| Formula | Space group | System | measured | Theory | Remark | Result |
|---|---|---|---|---|---|---|
| Ca2HfS4 | I4/mmm | - | - | PBEsol | - | extinction coefficient at 193 nm 1.594 |
| KAlSi | P-6m2 | - | - | PBEsol | doubtful: two programs disagree under PBEsol | volume 27.9 Å³/atom |
| Cs2PdO2 | Cmc21 | - | - | r2SCAN | - | hole mass (harmonic mean over directions) 2.098 m_e |
| AlN | Fm-3m | at 5 GPa | AlN (hexagonal, P63mc) at ambient pressure: density = 3.26 g/cm³ (theoretical); AlN (rock-salt (B1), Fm-3m) at ambient pressure: a = 4.045 Å (X-ray powder diffraction) | r2SCAN | - | lattice constant a 4.011 Å; density 4.220 g/cm³; mean distance to the nearest neighbour 2.005 Å; shortest distance from Al to its first shell of neighbours 2.005 Å; longest distance from Al to its first shell of neighbours 2.005 Å; change in volume -1.722 % |
| ScRhCuAl | F-43m | - | - | r2SCAN | - | formation energy -0.73 eV/atom |
| Al3P2Sb | I-4m2 | -1% strain applied along the [001] axis | - | r2SCAN | - | energy relative to the unstrained cell 0.558 meV/atom; uniaxial stress, positive in tension -0.762 GPa |
| Al3BN2P2 | P-4m2 | ε_biax = +0.8% in the (001) plane | - | PBEsol | - | lowest optical phonon at the zone centre (negative if imaginary) 163.8 cm⁻¹ |
| quaternary Heusler CrFeCoGa | F-43m | - | - | r2SCAN | doubtful: the cells may be in different spin or electronic states, so their differences needn't come from the stated change | density of states within about 0.2 eV of the Fermi level 0.583 states/eV per atom; mean Fermi velocity 3.228 10⁵ m/s; spin polarisation near the Fermi level -25.36 %; largest spin moment on one atom 3.135 μB |
| La4SnP | P4/mmm | - | - | PBEsol | without LO-TO splitting | highest zone-center phonon frequency 239 cm-1 |
| TeS | P1 | - | - | PBEsol | - | computed smallest direct gap 0.703 eV |
| NaLuO2 | P63/mmc | - | - | N12 | without LO-TO splitting | highest zone-center phonon frequency 513 cm-1 |
| Ta5Mo | Cmmm | - | - | PBEsol | - | bulk modulus 217 GPa |
| ScAsSSe3 | P1 | - | - | PBEsol | - | volume 24.9 Å³/atom |
| Li3AgCl4 | R3m | ε_biax = +2% in the (0001) plane | - | r2SCAN | - | energy relative to the unstrained cell 1.933 meV/atom; mean in-plane stress, positive in tension 0.694 GPa |
| LaBrClI | Pm | - | - | PBEsol | without LO-TO splitting | highest zone-center phonon frequency 210 cm-1 |
| Au2AgGa | I4/mmm | - | - | WC | - | lowest optical phonon at the zone centre (negative if imaginary) 64.54 cm⁻¹ |
| HfMn4Zn | F-43m | - | - | PBEsol | - | formation energy -0.10 eV/atom |
| Pd2AgSn | P4/mmm | - | - | WC | - | density of states within about 0.2 eV of the Fermi level 0.461 states/eV per atom |
| InGa5B2N8 | R3m | - | - | PBEsol | - | computed smallest direct gap 0.899 eV |
| Sr2ScTaO6 | P4/mmm | - | - | SOGGA | - | bulk modulus 165 GPa |
| Ra2Be4As3P | Amm2 | - | - | PBEsol | - | bulk modulus 65 GPa |
| Ca2AuAs | R3m | - | - | PBEsol | - | elastic constant C44 17.72 GPa; Poisson's ratio (Hill average) 0.314; longitudinal speed of sound in a polycrystal 3.393 km/s; transverse speed of sound in a polycrystal 1.767 km/s; elastic Debye temperature 196.1 K |
| Zr3Pt | Pm-3n | - | - | r2SCAN | doubtful: the average over energy may be far from the value at the Fermi level itself, and can even change the other way | density of states within about 0.2 eV of the Fermi level 1.092 states/eV per atom |
| CaHfP | P4/nmm | - | - | PBEsol | without LO-TO splitting | highest zone-center phonon frequency 266 cm-1 |